Relaxed structures from a DFT study of interstitial H near the interface of monoclinic HfO2(001) on amorphous SiO2

They can include metastable forms and reference structures, such as a clean host or a free molecule. Learned potentials proposed many of the starting structures, and made any amorphous part.

A periodic cell (HHf100O356Si78, net moment 1 μB), relaxed in HSE06:
535
Lattice="11.5873 11.5557 0 -11.3424 11.5557 0 0 0 26.6217" pbc="T T T"
O 0.454 4.144 0.025
O 2.905 8.61 0.019
O -3.645 8.848 0.046
O 2.97 20.18 0.04
O 7.952 8.824 0.097
O -7.622 11.049 0.059
O 3.444 11.312 0.087
O -0.858 13.374 0.119
O 0.65 15.628 0.057
O -1.195 1.929 0.152
O 1.242 6.739 0.192
O 1.288 18.28 0.203
O 6.309 15.712 0.319
O -5.188 15.782 0.332
O -1.862 5.352 0.49
O 0.609 9.313 0.519
O 2.904 13.847 0.523
O -1.685 16.857 0.523
O 0.717 20.869 0.527
O 5.437 7.117 0.591
O 7.564 11.802 0.63
Hf 5.688 11.398 0.679
O -3.933 11.733 0.677
O -8.501 14.159 0.715
Hf 3.557 6.72 0.802
O -6.064 7.043 0.762
Hf -1.449 9.036 1.007
Hf 3.618 18.324 0.955
Hf -1.355 20.584 0.975
Hf 0.795 2.167 1.054
Hf -5.83 11.57 1.104
Hf 0.905 13.78 1.228
Hf -3.678 4.469 1.261
Hf -3.562 16.055 1.255
Hf -2.254 12.344 1.416
Hf 9.234 12.342 1.421
Hf 4.87 14.747 1.401
Hf -6.606 14.861 1.449
Hf -9.02 10.107 1.501
Hf 2.423 10.078 1.544
Hf 0.133 5.553 1.571
Hf 6.797 7.982 1.636
Hf 0.248 17.14 1.589
Hf -4.649 7.958 1.66
O -10.072 11.855 1.736
O 1.325 11.865 1.783
O -3.044 14.234 1.819
O 3.745 16.447 1.755
O 3.747 5.04 1.93
O -5.559 9.71 1.918
O 5.858 9.729 1.892
O 8.395 14.226 1.872
O -0.824 7.356 1.992
O -0.711 18.912 2.002
O -1.344 10.712 2.408
O 10.142 10.677 2.406
O 5.586 12.997 2.373
O -3.597 17.743 2.434
O 0.918 3.769 2.508
O -3.73 6.162 2.457
O -8.151 8.402 2.535
O 3.264 8.351 2.54
O -5.825 13.083 2.459
O 1.038 15.339 2.546
O -0.612 1.712 2.704
O -2.844 8.671 2.697
O 8.603 8.67 2.709
O -7.486 11.052 2.715
O -0.516 13.307 2.746
O 1.624 6.261 2.842
O 3.853 10.954 2.782
O 6.415 15.574 2.837
O 1.84 17.848 2.79
O -4.985 15.595 2.862
O -1.17 5.095 3.186
O 3.674 14.411 3.236
O -1.014 16.675 3.229
O 1.24 9.737 3.258
O -3.212 12.122 3.306
O 8.257 12.098 3.31
O -7.746 14.454 3.295
O 1.439 21.316 3.254
O 5.844 7.551 3.434
O -5.568 7.581 3.498
Hf -11.111 11.559 3.623
Hf 2.606 4.645 3.716
Hf -1.96 6.96 3.691
Hf -6.608 9.343 3.748
Hf 4.829 9.337 3.733
Hf 0.349 11.561 3.653
Hf 7.278 13.847 3.702
Hf 2.757 16.174 3.69
Hf -1.85 18.535 3.701
Hf -4.162 13.883 3.753
Hf 4.101 12.605 4.031
Hf -0.578 3.331 4.104
Hf 1.768 7.93 4.109
Hf -2.794 10.297 4.109
Hf 8.669 10.292 4.1
Hf -7.387 12.654 4.101
Hf 1.9 19.503 4.119
Hf -5.141 5.683 4.178
Hf -0.457 14.914 4.164
Hf -5.043 17.263 4.189
O -9.391 12.343 4.418
O 2.065 12.348 4.412
O -2.59 3.029 4.506
O -4.806 10.042 4.468
O 6.653 9.994 4.469
O -2.454 14.605 4.527
O 4.45 16.948 4.48
O -0.105 19.13 4.548
O 4.33 5.36 4.556
O -0.245 7.556 4.562
O -0.917 10.563 5.046
O 10.56 10.558 5.034
O 5.985 12.863 5.045
O 1.307 3.624 5.102
O -3.24 5.936 5.109
O 3.639 8.244 5.149
O -7.814 8.253 5.144
O -5.474 12.888 5.077
O 1.445 15.198 5.103
O -3.13 17.495 5.109
O -0.304 1.465 5.322
O -7.088 10.725 5.338
O 4.378 10.714 5.342
O -0.178 13.031 5.342
O 2.067 6.073 5.419
O -2.512 8.393 5.36
O -4.711 15.333 5.415
O 6.744 15.33 5.388
O 2.194 17.639 5.404
O -2.375 19.939 5.37
O -0.953 4.391 5.923
O 1.363 8.973 5.907
O -3.179 11.302 5.932
O 8.286 11.284 5.929
O 3.727 13.6 5.904
O 1.496 20.529 5.909
O 5.96 6.627 6.05
O -7.748 13.601 5.954
O -0.827 15.955 5.957
O -5.503 6.591 6.05
Hf 1.578 1.744 6.297
Hf -2.956 4.052 6.332
Hf -0.607 8.621 6.335
Hf -5.179 10.971 6.305
Hf 6.282 10.956 6.29
Hf 1.729 13.295 6.287
Hf -0.478 20.182 6.336
Hf 3.93 6.355 6.389
Hf -2.839 15.626 6.364
Hf 4.057 17.914 6.372
Hf -8.355 9.66 6.742
Hf 3.106 9.652 6.736
Hf -1.43 11.98 6.716
Hf 10.031 11.972 6.699
Hf 5.451 14.305 6.719
Hf 0.767 5.062 6.783
Hf -3.759 7.349 6.785
Hf -6.01 14.319 6.752
Hf 0.91 16.63 6.79
Hf -3.634 18.913 6.794
O -9.328 11.445 7.042
O 2.14 11.444 7.038
O -4.747 9.126 7.099
O 6.731 9.13 7.118
O -2.365 13.799 7.141
O 9.105 13.79 7.131
O 4.494 16.089 7.138
O 4.393 4.546 7.181
O -0.147 6.857 7.233
O -0.017 18.419 7.234
O -0.584 10.28 7.64
O -0.455 21.837 7.637
O 1.653 3.358 7.719
O -5.127 12.608 7.68
O 6.338 12.603 7.66
O 1.779 14.913 7.713
O -2.888 5.657 7.761
O -7.46 7.963 7.758
O 4.004 7.967 7.769
O -2.763 17.221 7.769
O 0.108 1.292 7.947
O -6.675 10.525 7.929
O 4.789 10.519 7.927
O 0.233 12.846 7.95
O 2.453 5.917 8.045
O -2.108 8.194 8.026
O -4.308 15.184 8.011
O 7.155 15.177 7.991
O 2.581 17.474 8.036
O -1.979 19.752 8.035
O 2.006 9.299 8.501
O -2.507 11.641 8.522
O 8.958 11.637 8.515
O 4.411 13.988 8.537
O 2.136 20.858 8.504
O -0.317 4.703 8.609
O -7.048 13.996 8.566
O -0.181 16.266 8.616
O -4.792 7.036 8.676
O 6.67 7.034 8.682
Hf -5.791 8.806 8.936
Hf 5.673 8.809 8.941
Hf -10.372 11.113 8.876
Hf 1.094 11.112 8.872
Hf -3.424 13.427 8.914
Hf 8.04 13.426 8.899
Hf 3.328 4.214 8.988
Hf 3.453 15.762 8.97
Hf -1.232 6.513 9.062
Hf -1.105 18.071 9.07
Hf -6.636 12.152 9.298
Hf 4.832 12.151 9.283
Hf 0.162 2.896 9.379
Hf -4.36 5.203 9.428
Hf -2.084 9.831 9.356
Hf 9.38 9.836 9.359
Hf 0.287 14.452 9.373
Hf -4.239 16.767 9.448
Hf 2.493 7.557 9.452
Hf 2.617 19.112 9.453
O -4.072 9.543 9.725
O 7.397 9.532 9.74
O -8.634 11.818 9.668
O 2.834 11.813 9.661
O -1.823 2.437 9.872
O 0.53 7.099 9.92
O -1.698 13.993 9.876
O -6.241 16.449 9.881
O 5.222 16.449 9.859
O 0.657 18.658 9.922
O -0.206 10.134 10.197
O -0.084 21.69 10.2
O 2.023 3.181 10.316
O -4.75 12.401 10.267
O 6.715 12.4 10.254
O 2.148 14.738 10.302
O -2.501 5.377 10.391
O -7.035 7.738 10.386
O 4.429 7.739 10.392
O -2.374 16.926 10.39
O -6.324 10.23 10.513
O 5.143 10.231 10.512
O 0.594 12.548 10.544
O -4 14.846 10.544
O 7.463 14.848 10.53
O 0.469 0.993 10.553
O 2.838 5.603 10.643
O 2.961 17.157 10.634
O -1.77 7.915 10.723
O -1.643 19.462 10.737
O 2.113 8.832 11.104
O -2.492 10.948 11.138
O 8.975 10.954 11.139
O -7.021 13.17 11.083
O 4.444 13.178 11.063
O 2.237 20.386 11.105
O -0.211 3.875 11.252
O -0.085 15.427 11.252
O -4.748 6.118 11.513
Hf -9.019 12.766 11.534
Hf 2.447 12.766 11.521
O -4.62 17.681 11.526
Hf -2.247 3.626 11.585
Hf 4.715 5.926 11.637
Hf -4.401 10.461 11.604
Hf 7.067 10.459 11.607
Hf -2.121 15.181 11.59
Hf 4.835 17.478 11.625
Hf 0.116 8.246 11.706
Hf 0.239 19.801 11.712
Hf -0.705 11.532 11.827
Hf 10.76 11.532 11.838
Hf -5.21 13.757 11.806
Hf 6.254 13.756 11.792
Hf -7.61 9.465 11.898
Hf 3.855 9.466 11.895
Hf 1.558 4.591 12.036
Hf 1.68 16.148 12.029
O -8.45 11.134 12.344
O 3.023 11.139 12.338
Hf -3.058 7.031 12.382
O -3.944 8.759 12.371
O 7.533 8.767 12.392
Hf -2.932 18.592 12.408
O -6.329 15.416 12.503
O 5.133 15.414 12.49
O 1.462 6.872 12.576
O 1.585 18.424 12.573
O -0.441 9.835 12.703
O -0.321 21.388 12.707
O -1.703 13.203 12.795
O 9.759 13.204 12.801
O 2.666 14.446 12.841
O 2.547 2.891 12.858
O -4.134 12.225 12.883
O 7.327 12.228 12.878
O -7.46 7.706 12.996
O 4.005 7.707 12.997
O 7.738 14.626 13.039
O -2.119 4.945 13.083
O -6.013 10.513 13.089
O 5.452 10.507 13.088
O 0.815 12.208 13.148
O -3.721 14.624 13.051
O -1.994 16.506 13.084
O -0.985 7.071 13.171
O -10.651 12.208 13.167
O -0.859 18.629 13.192
O 3.286 5.39 13.278
O 3.41 16.944 13.273
Si 4.119 14.662 13.54
Si 2.716 6.883 13.59
O -6.557 13.162 13.613
O 4.905 13.158 13.594
Si -3.087 13.255 13.648
Si 8.37 13.26 13.646
Si -7.341 14.668 13.557
O 0.595 16.331 13.649
Si 2.839 18.436 13.59
O 0.468 4.776 13.65
Si -0.881 5.582 13.931
Si -0.754 17.133 13.937
Si -6.309 11.611 14.242
Si 5.15 11.611 14.233
O 1.606 9.824 14.266
O 1.723 21.38 14.28
O -3.412 6.923 14.359
O -3.289 18.478 14.383
Si -10.642 11.281 14.482
Si 0.82 11.278 14.46
O -0.687 11.009 15.044
O 2.308 7.409 15.066
O 10.778 11.009 15.06
O -7.548 11.075 15.084
O 3.912 11.078 15.078
O -7.436 15.081 15.071
O 4.006 15.059 15.056
O 2.424 18.963 15.065
O -3.135 13.224 15.271
O 8.313 13.236 15.269
O -5.2 11.797 15.388
O 6.255 11.803 15.381
O -1.055 5.388 15.53
Si 1.619 8.801 15.534
O -0.937 16.917 15.533
Si 1.739 20.355 15.546
O -2.494 9.085 15.552
O 8.962 9.084 15.571
O -9.84 11.952 15.743
O 1.615 11.959 15.719
Si -3.254 7.652 15.768
Si -3.122 19.197 15.799
O 0.075 8.644 15.953
Si -1.112 9.762 15.998
O 0.196 20.205 15.98
Si -0.997 21.319 16.015
Si -4.443 12.931 16.235
Si 7.004 12.939 16.233
Si -8.564 11.126 16.321
Si 2.886 11.134 16.305
O -4.705 7.888 16.414
O -5.329 14.287 16.438
O 6.114 14.294 16.434
O 6.779 7.82 16.483
Si -6.72 15.131 16.505
Si 4.721 15.137 16.487
O -8.997 9.593 16.685
O 2.457 9.602 16.678
O 4.795 5.146 16.818
O 4.882 16.716 16.764
O -2.474 6.857 16.975
O -2.306 18.42 16.992
Si -1.23 5.836 17.068
Si -1.086 17.373 17.071
O -1.235 10.319 17.491
O 10.205 10.328 17.503
O -7.786 14.506 17.53
O 3.653 14.528 17.521
O 0.108 6.58 17.588
O -7.919 11.866 17.592
O 3.504 11.887 17.577
O 0.272 18.092 17.57
O -6.896 7.704 17.659
O 4.56 7.696 17.67
O -4.127 12.32 17.696
O 7.309 12.324 17.693
Si -5.389 8.315 17.794
Si 6.07 8.291 17.838
Si 4.174 6.141 17.942
O -5.169 9.901 17.921
O 6.326 9.875 17.902
Si 4.311 17.701 17.921
O 2.587 5.992 18.069
O 2.734 17.551 18.125
O -1.447 4.648 18.191
O -1.325 16.199 18.204
Si -8.231 13.238 18.405
Si 3.182 13.259 18.381
O 1.538 1.7 18.726
Si -4.423 11.085 18.73
Si 7.022 11.08 18.722
O 1.608 13.3 18.705
Si 1.185 6.36 18.761
Si 1.312 17.902 18.78
Si -1.394 10.578 19.06
Si 10.052 10.587 19.072
O -4.811 7.665 19.176
O 5.079 17.2 19.246
O 4.883 5.664 19.311
O 6.575 7.679 19.269
O -2.986 10.678 19.372
O 8.46 10.713 19.387
O -0.596 11.923 19.432
O 10.881 11.915 19.44
O 1.339 7.696 19.637
Si -0.751 4.353 19.658
O 0.652 5.16 19.7
O -7.318 13.295 19.724
O 4.076 13.284 19.707
Si -0.648 15.922 19.682
O 0.771 16.702 19.716
O 1.419 19.242 19.653
Si 0.398 1.452 19.851
O -0.708 9.373 19.9
O -5.463 11.43 19.909
O 5.928 11.388 19.864
Si 0.494 13.028 19.852
O -0.622 20.924 19.906
O -0.438 2.813 19.974
Si -5.331 6.402 20.035
O -0.358 14.378 20.019
Si 6.057 6.405 20.125
O -4.105 5.4 20.28
O -9.676 10.102 20.442
O -4.039 16.977 20.352
Si 0.728 8.904 20.488
O 1.818 10.112 20.455
Si 0.814 20.457 20.497
Si -6.504 12.339 20.733
Si 4.924 12.335 20.69
O -1.681 4.833 20.891
O -1.581 16.453 20.893
O -10.157 12.535 21.207
O 1.296 12.548 21.197
Si -3.148 4.974 21.508
O -6.001 6.798 21.467
O -7.669 11.495 21.518
O 5.943 13.253 21.522
Si -3.042 16.541 21.545
O 5.379 6.753 21.57
Si -9.274 11.208 21.567
Si 2.182 11.229 21.583
O 3.786 11.536 21.56
O -5.538 13.207 21.683
O 0.53 8.473 22.041
O 5.34 15.731 21.992
O -3.526 15.081 22.121
O 7.863 15.125 22.127
O -6.026 15.695 22.069
O 0.617 20.046 22.055
Si 6.366 14.536 22.376
Si -5.009 14.505 22.471
O -3.178 6.176 22.616
Si 5.151 17.238 22.556
Si 5.019 5.612 22.665
O -3.106 17.697 22.702
O -9.722 10.573 23.009
O 1.682 10.605 23.016
O 3.664 17.373 23.108
O 3.524 5.568 23.21
Si 0.713 9.33 23.396
Si 0.84 20.903 23.406
O -5.457 5.839 23.834
Si -4.059 6.605 23.913
O -0.731 9.802 23.932
O 6.184 14.015 23.906
O -5.071 14.09 24.046
O -5.375 17.382 23.954
Si -3.97 18.145 24.014
O -0.56 21.45 23.954
O -4.338 8.183 24.131
O 7.11 8.158 24.246
O 1.582 4.429 24.277
O -1.212 12.246 24.342
O -6.926 12.192 24.375
O 10.132 12.324 24.358
O -0.124 14.531 24.429
O 1.835 16.194 24.361
O -0.713 3.18 24.462
Si 3.134 4.715 24.541
O -3.215 10.447 24.492
O 8.278 10.396 24.499
O 1.3 8.415 24.588
O 3.652 12.983 24.599
Si 3.339 16.711 24.56
O 1.406 19.954 24.586
O -7.489 14.8 24.682
O -0.67 5.71 24.762
Si -1.673 10.761 24.803
Si 9.789 10.818 24.814
O -0.617 17.052 24.757
Si -6.373 13.642 24.903
Si 4.934 13.977 24.905
O 4.277 15.439 24.929
Si 0.194 4.381 25.04
Si -7.128 10.754 25.122
Si 0.455 15.899 25.07
Si -0.578 1.778 25.238
O -3.298 6.084 25.235
Si -4.193 9.38 25.212
Si -0.257 13.16 25.222
Si 7.275 9.401 25.288
O -3.177 17.595 25.318
O -5.618 10.145 25.491
O 0.937 1.51 25.704
O 5.945 10.181 25.721
O 1.247 12.634 25.687
O 3.555 17.752 25.714
O 3.467 5.567 25.84
Si -1.785 6.29 25.762
Si -1.635 17.776 25.774
O -1.378 7.806 26.03
Si 2.886 12.648 25.99
O -1.162 19.278 26.006
Si 1.377 8.224 26.182
Si 1.451 19.761 26.182
O -1.52 10.752 26.419
O 9.964 10.769 26.432
O 5.335 13.385 26.378
H -8.449 13.95 26.395
O -6.127 13.379 26.491
